{"formula": "ScAl7N8", "sg": "Cm", "case": "B on N's site, an ordered alloy, on the 2a site with 4 Al neighbours at a mean 1.94 Å", "xc": "DFT-HSE06", "300 K emission peak width (FWHM) for capture of a CBM electron by the 0 charge state [eV]": 0.62}
{"formula": "anatase TiO2", "sg": "I41/amd", "case": "Re on Ti's site", "xc": "DFT-HSE06", "PL FWHM (300 K, hole capture, initial charge +2) [eV]": 0.70}
{"formula": "zinc-blende ZnSe", "sg": "F-43m", "case": "interstitial Ti", "xc": "DFT-HSE06", "remark": "a lower state may be missing; this method missed its lab check on levels", "PL FWHM (300 K, hole capture, initial charge +1) [eV]": 0.29}
{"formula": "rutile germanium(IV) oxide", "sg": "P42/mnm, tetragonal", "case": "Ta dopant on a Ge site", "xc": "DFT-HSE06", "remark": "this method missed its lab check on levels", "PL FWHM (300 K, hole capture, initial charge 0) [eV]": 0.66}
{"formula": "zinc-blende GaAs", "sg": "F-43m", "case": "interstitial Ni", "xc": "DFT-HSE06", "remark": "a lower state may be missing; this method missed its lab check on levels", "300 K emission peak width (FWHM) for capture of a CBM electron by the +1 charge state [eV]": 0.24}
{"formula": "monoclinic hafnium(IV) oxide", "case": "Co at an interstitial site", "xc": "DD-RSH-CAM", "remark": "a lower state may be missing; this method missed its lab check on levels", "PL FWHM (300 K, hole capture, initial charge +1) [eV]": 0.65}
{"formula": "wurtzite gallium mononitride", "sg": "P63mc, hexagonal", "case": "W dopant on a Ga site", "xc": "DFT-HSE06", "300 K emission peak width (FWHM) for capture of a CBM electron by the +3 charge state [eV]": 0.56}
{"formula": "t-zirconium(IV) oxide", "case": "Mo at an interstitial site", "xc": "DD-RSH-CAM", "remark": "a lower state may be missing; a charge may not be stable; this method missed its lab check on levels", "300 K emission peak width (FWHM) for capture of a CBM electron by the +3 charge state [eV]": 0.63}
{"formula": "ferroelectric lithium metatantalate", "sg": "R3c, rhombohedral", "case": "Mo dopant on a Ta site", "xc": "DFT-HSE06", "remark": "a less sure level", "PL FWHM (300 K, hole capture, initial charge 0) [eV]": 0.74}
{"formula": "ordered In0.125Al0.875N", "sg": "Cm, monoclinic", "case": "Ta at an interstitial site, an ordered alloy", "xc": "DFT-HSE06", "remark": "a lower state may be missing; this method missed its lab check on levels", "PL FWHM (300 K, hole capture, initial charge +2) [eV]": 0.55}
{"formula": "disilicon dinitride oxide", "sg": "Cmc21, orthorhombic", "case": "C dopant on a N site", "xc": "DFT-HSE06", "remark": "not checked against measurements", "300 K emission peak width (FWHM) for capture of a CBM electron by the 0 charge state [eV]": 0.77}
{"formula": "tetragonal PbTiO3", "sg": "P4mm", "case": "Hf on Pb's site", "xc": "DD-RSH-CAM", "PL FWHM (300 K, hole capture, initial charge +1) [eV]": 0.72}
{"formula": "wurtzite beryllium monoxide", "case": "Cu dopant on a Be site", "xc": "DFT-HSE06", "remark": "this method missed its lab check on levels", "300 K emission peak width (FWHM) for capture of a CBM electron by the 0 charge state [eV]": 0.81}
{"formula": "yttrium aluminum nitride YAl3N4", "sg": "Cm, monoclinic", "case": "Ga dopant on an Y site, an ordered alloy", "xc": "DFT-HSE06", "remark": "a charge may not be stable", "300 K emission peak width (FWHM) for capture of a CBM electron by the +1 charge state [eV]": 0.61}
{"formula": "h-BN", "sg": "P63/mmc", "case": "Y on B's site", "xc": "DD-RSH-CAM", "300 K emission peak width (FWHM) for capture of a CBM electron by the +1 charge state [eV]": 0.73}
{"formula": "cubic zinc telluride", "case": "Ta dopant on a Zn site", "xc": "DFT-HSE06", "PL FWHM (300 K, hole capture, initial charge 0) [eV]": 0.27}